## SiO2 on Si(001), added B atom (bonded to 3 Si at 2.03 to 2.09 Å; 1.1 Å into the Si from the interface) at a Si dangling bond (backed by three Si, a model of the Pb1 centre) with B in place of the Si (charge 0; 1.1 Å into the Si from the interface) in a stack
HSE06 results
remark: one small model of the interface
q_B (IAO, ground state): -0.50 e